[r2SCAN] Ni4 Pd8 Y1 (space group I4/mmm, #139): formation energy per atom = -0.3 eV atom⁻¹
[r2SCAN+rVV10] Fe1 Rb4 Se4 (space group P42/nmc, #137): formation energy per atom = -1.1 eV atom⁻¹
[r2SCAN] ScMnFe4 (space group F-43m): formation energy per atom = 0.0 eV atom⁻¹
[r2SCAN] Er2 K3 O6 Tm1 (space group C2/m, #12): formation energy per atom = -3.1 eV atom⁻¹
[r2SCAN] Ba3 Ge2 O8 Sr1 (space group P-3m1, #164): formation energy per atom = -2.7 eV atom⁻¹
[r2SCAN+rVV10] C24H34N4NiS4 (space group P-1, #2): formation energy per atom = -0.1 eV atom⁻¹
[r2SCAN] In1 Rh2 Y2 (space group C2/c, #15): formation energy per atom = -0.8 eV atom⁻¹
[r2SCAN] Cu2Si (space group Cm): formation energy per atom = 0.1 eV atom⁻¹
[r2SCAN] Cu2 Se2 Sr1 (space group Pnma, #62): formation energy per atom = -1.0 eV atom⁻¹
[r2SCAN] Cd1 Cu1 O4 Sn1 (space group Imma, #74): formation energy per atom = -1.4 eV atom⁻¹
[r2SCAN] Au1 Fe1 Ti2 (space group P4/mmm, #123): formation energy per atom = -0.3 eV atom⁻¹
[r2SCAN] Co2 P2 Zr1 (space group I4/mmm, #139): formation energy per atom = -0.9 eV atom⁻¹
[r2SCAN] Au1 B1 Pt2 (space group R-3m, #166): formation energy per atom = -0.1 eV atom⁻¹
[r2SCAN] Ga3 Ho5 (space group P4/ncc, #130): formation energy per atom = -0.6 eV atom⁻¹
[r2SCAN+U] Li4 Mn3 O16 Sn2 Ti3 (space group Cm, #8): formation energy per atom = -2.5 eV atom⁻¹
[r2SCAN] As1 S2 Sn1 Y4 (space group Imma, #74): formation energy per atom = -1.8 eV atom⁻¹